Calculated properties

| formula | system | method | remark | result |
|---|---|---|---|---|
| amorphous form of InGaZnO₄ | Zn atom (bonded to 5 O; 3.61 Å from the defect) at interstitial H (charge -1; as H on metal; nearest metals Zn at 1.7 Å, In at 1.9 Å, Zn at 2.4 Å, In at 3.1 Å and Ga at 3.5 Å) | LAK on r2SCAN geometries | such values missed their lab check; a learned potential made the glass; usually not the lowest form at this charge | ⁶⁷Zn quadrupolar coupling constant C_Q -17.1 MHz |
| adsorbate-free Ru(0001) | surface Ru atom (bonded to 9 Ru, and to W of the adsorbate; 0.1 Å above the adsorbate-free surface's top heavy atom) beside the adsorbed product of the step WCl5 → WCl4* + Cl*, coverage 0.99 × 10¹⁴ cm⁻² | RPBE ΔSCF on r2SCAN+rVV10 geometries | its lab check passed, but had no case like this; the product may have lower forms | Ru 3d5/2 core-level binding energy (CLBE, Fermi-level reference, aligned to one measured peak) 279.90 eV; ruthenium 3d5/2 core-electron binding energy shift (ΔCEBE) from the same level in the substrate -0.10 eV |
| amorphous GaZnO_x (Ga/Zn = 1/5) | H atom (neighbours Ga at 1.59 Å (which has 3 O), Zn at 1.82 Å (3 O); nearest O at 2.62 and 2.88 Å) at an O vacancy holding two H (charge +1; as two H on metals; the missing O was bonded to 2 Ga and 1 Zn; nearest metals Ga at 1.7 Å, Zn at 1.8 Å, Ga at 2.9 Å, Zn at 3.5 Å and Zn at 3.5 Å) | LAK on r2SCAN geometries | a learned potential made the glass; this form is never the stable one in HSE06 | ¹H a_iso 41.2 MHz; smallest-magnitude principal value of the ¹H hyperfine tensor 38.4 MHz; principal value of A(¹H) with the second-largest magnitude 39.8 MHz; principal hyperfine parameter A_ii of ¹H (largest in magnitude) 45.4 MHz |
| reaction Ni(iPr-dad)2* → Ni(CH3CH(CH3)NCHCHNC(CH3)CH3)(iPr-dad)* + H* on Al/Ni-terminated NiAl(110) | iPr-dad: 1,4-diisopropyl-1,4-diazabutadiene | harmonic transition-state theory on RPBE//rev-vdW-DF2 | the reactant is unbound in this method, so this means little | log10(k_f/s⁻¹) at 200 °C 3.2; log10(k_f/s⁻¹) at 300 °C 4.8; log10(k_f/s⁻¹) at 400 °C 5.9 |
| P2* → 2 P* on Si-terminated tetragonal WSi₂(112) | - | harmonic transition-state theory on optB88-vdW//rev-vdW-DF2 | the same calculation in rev-vdW-DF2 missed its lab check on barriers; the surface itself rearranges | log10(k_f/s⁻¹) at 200 °C 8.9; log10(k_f/s⁻¹) at 300 °C 9.5; log10(k_f/s⁻¹) at 400 °C 10.0; log₁₀(k_−1/s⁻¹), reverse step, per site with θ = 1 for each reacting adsorbate, T = 300 °C 6.9 |
| amorphous GaZnO_x (Ga/Zn = 5/1) | Ga atom (neighbours O at 1.81, 1.84 and 1.86 Å; nearest metal Ga at 2.84 Å; 1.74 Å from the defect) with the most spin in its sphere at an O vacancy holding one H (charge 0; as H on metal; the missing O was bonded to 3 Ga; nearest metals Ga at 1.6 Å, Ga at 1.7 Å, Ga at 1.9 Å, Zn at 3.2 Å and Ga at 3.3 Å) | HSE06 on r2SCAN geometries | a learned potential made the glass; this form is never the stable one in HSE06 | s-orbital spin population in the atom's PAW sphere 0.087 electrons; p-orbital spin population in the atom's PAW sphere 0.098 electrons; net spin of d character in the atom's projector augmented-wave sphere 0.012 electrons |
| bare, unpassivated (10-10) AlN | surface N atom (bonded to H and 3 Al; level with the adsorbate-free surface's top heavy atom) beside reacted HCOOH (split into CHO2 (on Al) and H (on N)), coverage 1.08 × 10¹⁴ cm⁻² | r2SCAN ΔSCF on r2SCAN+rVV10 geometries | its lab check passed, but had no case like this; other products may be lower | N 1s core-level binding energy (CLBE, from the surface's pre-adsorption vacuum level, aligned to one measured peak) 402.90 eV; nitrogen 1s core-electron binding energy shift (ΔCEBE) from the same level in the substrate 1.79 eV; N 1s CLS in the initial-state approximation, relative to the substrate peak 1.14 eV; final-state component of the N 1s CLS (referenced to the substrate line) 0.65 eV |
| (Zn, Zr)-codoped w-AlN with Zn on 16.7% and Zr on 16.7% of cation sites | (0001) film, equibiaxial strain -2%, one SQS realization, cell contents Al₃₂Zn₈Zr₈N₄₈ | DFT-PBEsol | not checked against measurements | ε_⊥^S (static, E ⊥ c) 10.60; static dielectric constant along c at fixed strain 13.93 |
| gas-phase dissociative electron attachment e⁻ + SiMe(OH) → SiMe + OH⁻ | - | B2GP-PLYP-D3(BJ)//ωB97X-D3(BJ) | not checked against measurements | thermodynamic threshold energy at 0 K 3.46 eV |
| Si | zinc-fluorine pair (Zn_Si–Fᵢ), charge 0, spin 1/2, about Cs symmetry, nucleus: Si with 4 Si at 2.35 to 2.36 Å, 6.09 Å from the atom with the most spin, mean of 2 alike | hybrid DFT (HSE06) | - | spin density integrated over the atom's Voronoi cell 0.024 electrons; s-orbital spin population in the atom's PAW sphere 0.001 electrons; p-orbital spin population in the atom's PAW sphere 0.009 electrons; d contribution to the site's PAW-sphere spin magnetisation 0.001 electrons |
| 2×1-reconstructed Si(001), otherwise H-terminated | reaction I* + H* → HI(g) (recombinative desorption) at the two atoms of one dimer (Ge-I and Ge-H), 2.36 nm² supercell | HSE06-D3(BJ)//r2SCAN+rVV10 | r2SCAN+rVV10 missed its lab check on barriers; a lower path may exist; a spin crossing wasn't calculated | activation barrier 2.56 eV; reverse barrier relative to an intermediate state 0.35 eV; E_a,overall incl. desorption (largest energy increase from any state to a later one) 2.62 eV |
| the gas-phase reaction TeCl → Te + Cl | - | ωB97M-V//PBE0-D3(BJ) | spin-orbit coupling is treated only roughly | BDE at 298 K 262.6 kJ mol⁻¹; Gibbs free energy of reaction at 298 K and 1 bar 234 kJ mol⁻¹; Gibbs free energy of reaction at 500 K and 1 bar 215 kJ mol⁻¹; Gibbs free energy of reaction at 700 K and 1 bar 195 kJ mol⁻¹ |